First-principles data

1. WSi₂ [I4/mmm], silicon self-interstitial: RPBE + defect scattering theory (remark: not checked against measurements; only the initial slope, as a whole at.% may add far less; may not be converged with the cell's size; another form has nearly the same energy) isotropic average of the dilute-limit defect resistivity per at.% 106 μΩ cm per at.%
2. dissociative electron ionisation of an isolated RuOBr molecule into RuO⁺, atomic bromine and 2 outgoing electrons: r2SCAN-D4//ωB97X-D3(BJ) (remark: not checked against measurements; a ground state's spin is unsure) minimum energy thermochemically required for the reaction at 0 K 12.36 eV
3. LaSi₂ [I4₁/amd], vacancy on the lanthanum sublattice: r²SCAN ΔV_rel, 216-site supercell -7.2 Å3, shortest vacancy–Si distance 3.09 Å
4. Os [P63/mmc], free-standing 0.43 nm thick (0001) film, 2 atomic layers, 300 K, current along [1-100]: RPBE on rescaled r2SCAN geometries (remark: not checked against measurements) ballistic electrical conductance per unit width with a rigid -0.2 eV shift of the Fermi level 7.60 G₀/nm, ballistic electrical conductance per unit width with a rigid -0.1 eV shift of the Fermi level 7.82 G₀/nm, ballistic electrical conductance per unit width with a rigid +0.1 eV shift of the Fermi level 9.70 G₀/nm, ballistic electrical conductance per unit width with a rigid +0.2 eV shift of the Fermi level 10.7 G₀/nm